Computed values

Si substituting for Co at the asymmetric 61.9° grain boundary (1 -5 5)/(-7 -1 1) (Σ17) in fluorite CoSi2 (most favorable arrangement found at an antisite density of 1.98 nm⁻²) was studied in LAK + Landauer transport (remark: the same calculation in r2SCAN missed its lab check on pure metals' clean boundaries; includes any change in the boundary's own structure; a lower structure may exist; may not be converged), where its added area-specific resistance vs. the undoped boundary equals -1.394 fΩ m².